The (010) surface of Cd(H2PO3)2·H2O (P-1) (ending in H over O, from the bulk band edges) was studied in HSE06, where its conduction band minimum below the vacuum level equals 1.63 eV.
A (201)-oriented surface of BaGa2Sb2 (Pnma) (terminated by Sb over Ba and Ga, from the bulk band edges) was studied in r2SCAN+rVV10, where its conduction band minimum below the vacuum level equals 3.57 eV.